First-principles data

Q: What does r2SCAN+rVV10 shifted to the HSE06 gap give for C10H10Cl4MnN2 (C2/c, No. 15)?
A: The refractive index at long wavelengths is 1.87, the electronic permittivity is 3.49, the refractive index at 589 nm is 1.96, the birefringence at long wavelengths is 0.308, the birefringence at 589 nm is 0.375 and the onset of direct absorption at 1 per μm is 1.97 eV.

Q: What does r2SCAN+rVV10 shifted to the HSE06 gap give for KLiAg2I4 (I222)?
A: The refractive index at long wavelengths is 2.06, the electronic permittivity is 4.25, the refractive index at 589 nm is 2.15, the birefringence at long wavelengths is 0.172, the birefringence at 589 nm is 0.198 and the onset of direct absorption at 1 per μm is 3.44 eV.

Task: estimate the r2SCAN shifted to the HSE06 gap result for Ag1 Al1 O8 Se2 (P-3, No. 147).
Answer: refractive index at long wavelengths 1.78, electronic permittivity 3.15, refractive index at 589 nm 1.80, birefringence at long wavelengths 0.004, birefringence at 589 nm 0.005 and Abbe number 51

Q: What does r2SCAN+rVV10 shifted to the HSE06 gap give for C11H13BrO (P21)?
A: The refractive index at long wavelengths is 1.73, the electronic permittivity is 3.01, the refractive index at 589 nm is 1.77, the birefringence at long wavelengths is 0.240, the birefringence at 589 nm is 0.269 and the Abbe number is 28.

Q: What does r2SCAN shifted to the HSE06 gap give for Rb3Cd2SnF9 (P-3m1)?
A: The refractive index at long wavelengths is 1.62, the electronic permittivity is 2.61, the refractive index at 589 nm is 1.65, the birefringence at long wavelengths is 0.004, the birefringence at 589 nm is 0.004 and the Abbe number is 21.

Task: estimate the r2SCAN shifted to the HSE06 gap result for F1 O3 Ti1 Y1 (C2/m, No. 12).
Answer: refractive index at long wavelengths 1.91, electronic permittivity 3.63, refractive index at 589 nm 1.95, birefringence at long wavelengths 0.044, birefringence at 589 nm 0.050 and Abbe number 32

Q: What does r2SCAN+rVV10 shifted to the HSE06 gap give for Cs2SrCl4 (Pbam)?
A: The refractive index at long wavelengths is 1.60, the electronic permittivity is 2.56, the refractive index at 589 nm is 1.62, the birefringence at long wavelengths is 0.009, the birefringence at 589 nm is 0.010 and the Abbe number is 49.

Q: What does r2SCAN shifted to the HSE06 gap give for Ca2AgRh3O8 (R3m)?
A: The refractive index at long wavelengths is 3.38, the electronic permittivity is 11.4, the refractive index at 589 nm is 2.25, the birefringence at long wavelengths is 1.257, the birefringence at 589 nm is 0.929 and the onset of direct absorption at 1 per μm is 0.85 eV.

Experimentally, C1 Co1 O3 (R-3c) has a refractive index of 1.6 (at 589 nm, along c, 298 K). Experimentally, C1 Co1 O3 (sphaerocobaltite, R-3c) has a size of the birefringence of 0.254.
Task: estimate the r2SCAN+U shifted to the HSE06 gap result for C1 Co1 O3 (Pnma, No. 62).
Answer: refractive index at long wavelengths 1.79, electronic permittivity 3.21, refractive index at 589 nm 1.82, birefringence at long wavelengths 0.147, birefringence at 589 nm 0.157 and Abbe number 43

Task: estimate the r2SCAN+U shifted to the HSE06 gap result for Rb3Mn2Cl2F5 (I4/mmm).
Answer: refractive index at long wavelengths 1.57, electronic permittivity 2.46, refractive index at 589 nm 1.58, birefringence at long wavelengths 0.024, birefringence at 589 nm 0.026 and Abbe number 62

Task: estimate the r2SCAN shifted to the HSE06 gap result for As1 In1 Li1 (P-3m1, No. 164).
Answer: refractive index at long wavelengths 3.32, electronic permittivity 11.0, refractive index at 589 nm 3.83, birefringence at long wavelengths 0.274, birefringence at 589 nm 0.072 and onset of direct absorption at 1 per μm 0.70 eV

Task: estimate the r2SCAN shifted to the HSE06 gap+SOC result for Rb3Bi2Br3Cl6 (P321).
Answer: refractive index at long wavelengths 1.97, electronic permittivity 3.88, refractive index at 589 nm 2.12, birefringence at long wavelengths 0.030, birefringence at 589 nm 0.042 and onset of direct absorption at 1 per μm 2.73 eV

Q: What does r2SCAN+rVV10 shifted to the HSE06 gap give for KSrHgBi (F-43m)?
A: The refractive index at long wavelengths is 4.17, the electronic permittivity is 17.4, the refractive index at 589 nm is 3.52, the onset of direct absorption at 1 per μm is 1.18 eV, the calculated onset above band gap is 0.11 eV and the onset of direct absorption at 10 per μm is 1.31 eV.

Task: estimate the r2SCAN shifted to the HSE06 gap result for O12 Os3 Rb2 Ta1 (R-3m, No. 166).
Answer: refractive index at long wavelengths 3.60, electronic permittivity 12.9, refractive index at 589 nm 2.46, birefringence at long wavelengths 1.298, birefringence at 589 nm 0.880 and onset of direct absorption at 1 per μm 0.98 eV

Task: estimate the r2SCAN+rVV10 shifted to the HSE06 gap result for beta-CuAlCl4.
Answer: refractive index at long wavelengths 1.74, electronic permittivity 3.01, refractive index at 589 nm 1.76, birefringence at long wavelengths 0.014, birefringence at 589 nm 0.015 and Abbe number 44

Task: estimate the r2SCAN shifted to the HSE06 gap result for Ag2CO3 (C2/c).
Answer: refractive index at long wavelengths 1.93, electronic permittivity 3.73, refractive index at 589 nm 1.99, birefringence at long wavelengths 0.166, birefringence at 589 nm 0.185 and onset of direct absorption at 1 per μm 2.91 eV

Task: estimate the r2SCAN shifted to the HSE06 gap result for F5 Hg1 K2 (C2/c, No. 15).
Answer: refractive index at long wavelengths 1.61, electronic permittivity 2.59, refractive index at 589 nm 1.73, birefringence at long wavelengths 0.201, birefringence at 589 nm 0.563 and onset of direct absorption at 1 per μm 1.63 eV

Q: What does r2SCAN+rVV10 shifted to the HSE06 gap give for Co1 I12 Sc7 (R-3, No. 148)?
A: The refractive index at long wavelengths is 2.77, the electronic permittivity is 7.69, the refractive index at 589 nm is 2.35, the birefringence at long wavelengths is 0.445, the birefringence at 589 nm is 0.503 and the onset of direct absorption at 1 per μm is 0.81 eV.

Q: What does r2SCAN shifted to the HSE06 gap give for Cs2 Ir1 O6 Rb1 (Fm-3m, No. 225)?
A: The refractive index at long wavelengths is 2.40, the electronic permittivity is 5.76, the refractive index at 589 nm is 2.71, the onset of direct absorption at 1 per μm is 1.81 eV, the calculated onset above band gap is 0.25 eV and the onset of direct absorption at 10 per μm is 2.06 eV.

Q: What does r2SCAN+rVV10 shifted to the HSE06 gap give for C5H4ClNO2 (P21/c, No. 14)?
A: The refractive index at long wavelengths is 1.81, the electronic permittivity is 3.26, the refractive index at 589 nm is 1.87, the birefringence at long wavelengths is 0.175, the birefringence at 589 nm is 0.202 and the Abbe number is 14.

Q: What does r2SCAN+rVV10 shifted to the HSE06 gap give for Fr1 H1 Se1 (I4/m, No. 87)?
A: The refractive index at long wavelengths is 1.97, the electronic permittivity is 3.87, the refractive index at 589 nm is 2.04, the birefringence at long wavelengths is 0.074, the birefringence at 589 nm is 0.087 and the Abbe number is 19.

Q: What does r2SCAN+rVV10 shifted to the HSE06 gap give for Ca1 Cl8 Cs3 Rb3 (R-3m, No. 166)?
A: The refractive index at long wavelengths is 1.54, the electronic permittivity is 2.37, the refractive index at 589 nm is 1.56, the birefringence at long wavelengths is 0.005, the birefringence at 589 nm is 0.006 and the Abbe number is 49.

Q: What does r2SCAN+U shifted to the HSE06 gap give for Li4MnNbW2O12 (P1)?
A: The refractive index at long wavelengths is 2.21, the electronic permittivity is 4.89, the refractive index at 589 nm is 2.32, the birefringence at long wavelengths is 0.082, the birefringence at 589 nm is 0.126 and the onset of direct absorption at 1 per μm is 2.82 eV.

Q: What does r2SCAN+rVV10 shifted to the HSE06 gap give for C11H11N3O2 (Cc, No. 9)?
A: The refractive index at long wavelengths is 1.76, the electronic permittivity is 3.11, the refractive index at 589 nm is 1.82, the birefringence at long wavelengths is 0.253, the birefringence at 589 nm is 0.323 and the Abbe number is 17.